First-principles data

Q: What does PBE give for InAlP2 in P-4m2 (-0.8% biaxial strain in the (001) plane) (remark: without LO-TO splitting)?
A: The top optical phonon is 406 cm⁻¹.

Q: What does PBEsol give for MgZnO2 in R3m (at p = 2 GPa) (remark: without LO-TO splitting)?
A: The top optical phonon is 553 cm⁻¹.

Task: estimate the PBE result for SrMgCuAs2 in P3m1 (remark: without LO-TO splitting).
Answer: top optical phonon 309 cm⁻¹

Q: What does SevenNet-l3i5 (machine-learned potential) give for TlAlH4 in P4/mmm (remark: without LO-TO splitting)?
A: The top optical phonon is 1431 cm⁻¹.